Simulation summary

orthorhombic TiSi₂ (space group Cmcm), P interstitial, P on the Si site with the host atom pushed off it, p(PH₃) = p(H₂) = 1 bar, assuming no compound formation by RPBE on rescaled r2SCAN geometries (remark: not checked against measurements; the lowest interstitial has a host atom off its site, which may take a high barrier to reach; in the undisturbed crystal it would dissolve less, bind to vacancies more strongly and perhaps move faster) → log10 of the solubility in P atoms per host atom (100 °C) -57.1, log10 of the solubility in P atoms per host atom (400 °C) -31.2, log10 of the solubility in P atoms per host atom (800 °C) -19.0